We ran hybrid DFT (HSE06) on monoclinic Cl7 Cr1 Cs3 (space group P2$_1$/c) and found that its theoretical VBM–CBM gap is 0.81 eV.

We ran DFT (r2SCAN) on monoclinic C2 Dy1 O6 Rb1 (space group C2/c) and found that its V/N is 13.5 Å³ per atom.

We ran DFT (r2SCAN) on monoclinic Ca8 Ni1 Pd2 (space group Cm) and found that its Ca 3d contribution to N(E$_F$) in states per eV per Ca atom is 0.36, its Ni 3d contribution to N(E$_F$) in states per eV per Ni atom is 0.23 and its Pd 4d contribution to N(E$_F$) in states per eV per Pd atom is 0.065.

We ran DFT (r2SCAN) on tetragonal Rh9 W2 Zn1 (space group P4/mmm) and found that its CIE 1976 lightness is 86, its a* value is -2, its b* (CIELAB color) is -3 and its CIE 1976 a,b chroma is 3.

When SrLa2Bi9 (space group P4/mmm) is calculated with r²SCAN+rVV10, the DOS at E$_F$ is 0.55 per eV per atom.

When monoclinic Co1 Fe3 Li4 O16 P4 (space group Pm) is calculated with r²SCAN+U, the theoretical VBM–CBM gap is 2.55 eV.

When orthorhombic Ba3 Cl2 Ge1 (space group Immm) is calculated with r²SCAN+rVV10, the average volume of barium atoms by Bader partitioning is 30.9 Å³, the average volume of germanium atoms by Bader partitioning is 51.3 Å³ and the average volume of chlorine atoms by Bader partitioning is 34.5 Å³.

When trigonal Ba3 Fe2 O9 Y1 (space group P$\bar{3}$m1) is calculated with r²SCAN+U, the E$_{form}$ is -2.50 eV/atom.